First-principles data

When substitutional W on Si sites at the WSi₂(110)/TiN(111) interface (tetragonal WSi₂, Ti-terminated TiN) (one antisite atom per 0.71 nm², matched at 4:9 surface cells, rotated by 0.2°, TiN strained by 1.2% and 0.4%) is calculated with RPBE (remark: the same calculation in r2SCAN missed its lab check; an idealized interface, with no sites tried inside the TiN; the conductor would break within itself first), the negative of the Rice–Wang embrittling potency for an antisite atom on the TiN fracture surface is 2.44 eV.